Calculated properties

Compound  Case  Functional  Remark  Result
α-cristobalite SiO<sub>2</sub>(101) surface with 4.9 single silanol groups per nm²  band of the O-H stretch of OH bonded to Si (the lower in wavenumber of 2 such; one mode per cell) at the reacting site after the step O-H* + SiH2I2 → O-SiH2I* + HI, computational cell 1.6 nm² in area  DFT-PBEsol  not checked against measurements; the product may have lower forms; rough, from few k-points  total in-plane IR intensity per cell (both components added) 670 km/mol
clean Si(001)-2×1  band of the Si-Si stretch of Si bonded to three Cl and Si (mixed with the symmetric Si-Cl stretch of Cl bonded to Si; one mode per cell) at the reacting site after the step SiHCl3(g) → SiCl3* + H* (at the two atoms of one dimer (bare Si and bare Si)), 2.4 nm² cell  DFT-PBEsol  not checked against measurements; the product may have lower forms; rough, from few k-points  total in-plane IR intensity per cell (both components added) 140 km/mol
β-Si3N4(0001) with 6.0 NH2 and 6.0 NH per nm²  band of the antisymmetric Si-N stretch of NH bonded to two Si (mixed with the bend of NH bonded to two Si; one mode per cell) at the reacting site after the step N-H* + MoF6 → N-MoF5* + HF, 1.5 nm² cell  rev-vdW-DF2  not checked against measurements; the product may have lower forms; less sure, as it couples to atoms that were held  infrared intensity I<sub>⊥</sub> (per cell, field perpendicular to the surface plane) 2.6 km/mol
H-terminated Ge(001)-(2×1)  band of the wag of GeH2 bonded to two Ge (mixed with the twist of GeH2 bonded to two Ge; 2 modes per cell) at the reacting site before the step H* + H* → H2(g) (with both atoms from the first of two neighbouring top atoms that aren't dimerised (GeH-H and GeH-H); each site atom also has an outer H), computational cell 2.6 nm² in area  DFT-PBEsol  not checked against measurements; rough, from few k-points  total in-plane IR intensity per cell (both components added) 1800 km/mol
hydroxylated α-Al2O3(0001), with 15.3 bridging OH per nm²  band of the O-H stretch of weakly hydrogen-bonded OH bonded to two Al (the higher in wavenumber of 2 such; 2 modes per cell) at the reacting site after the step O-H* + MoOCl4 → O-MoOCl3* + HCl, 1.4 nm² cell  rev-vdW-DF2  not checked against measurements; the product may have lower forms  infrared intensity I<sub>⊥</sub> (per cell, field perpendicular to the surface plane) 130 km/mol
GaN(0001), with OH on three in four of the top Ga atoms and H2O on the rest  band of the wag of OH2 bonded to Ga (mixed with the bend of OH bonded to Ga; the higher in wavenumber of 2 such; 2 modes per cell), 1.0 nm² cell  rev-vdW-DF2  not checked against measurements; the slab has an unscreened polarization field  infrared intensity I<sub>⊥</sub> (per cell, field perpendicular to the surface plane) 200 km/mol
clean Si0.5Ge0.5(001)-2×1  band of the Si-H stretch of SiH bonded to two Ge and Si (one mode per cell) at the reacting site after the step GeH4(g) → GeH3* + H* (at the two atoms of one dimer (bare Si and bare Si)), computational cell 2.5 nm² in area  r2SCAN+rVV10  not checked against measurements; this method's intensities are noisy on Si and Ge, and weak ones by twofold or more; the product may have lower forms  infrared intensity I<sub>⊥</sub> (per cell, field perpendicular to the surface plane) 13 km/mol
AlN(10-10), with one OH on each top Al and one H on each top N  band of the torsion of OH bonded to Al (6 modes per cell), 0.9 nm² cell  r2SCAN+rVV10  not checked against measurements; less sure, as it couples to atoms that were held  infrared intensity I<sub>⊥</sub> (per cell, field perpendicular to the surface plane) 15 km/mol